r2SCAN with HSE06 band edges predicts that the O_i defect in Nb2MoO8 (#1) has a unpaired electrons (charge +4) of 0.00, a unpaired electrons (charge +3) of 1, a unpaired electrons (charge +2) of 0.00, a unpaired electrons (charge +1) of 1, a unpaired electrons (charge 0) of 0.00 and a unpaired electrons (charge -2) of 0.00.
r2SCAN+rVV10 with HSE06 band edges gives Te vacancy in Ca5MgTe6 (C2/m) (site 4i at 0.26 0 0.74) (remark: further charges may be stable) a unpaired electrons (charge +2) of 0.00, a unpaired electrons (charge +1) of 1 and a unpaired electrons (charge 0) of 0.00.
r2SCAN with HSE06 band edges predicts that the As_Si defect in chalcopyrite MgSiP2 has a unpaired electrons (charge +1) of 0.00 and a unpaired electrons (charge 0) of 1.
r2SCAN with HSE06 band edges gives the F_O defect in monoclinic LaTaO4 (#14) (at (0.16, -0.01, 0.14) on a 4e lattice site) (remark: further charges may be stable) a unpaired electrons (charge +1) of 0.00 and a unpaired electrons (charge 0) of 1.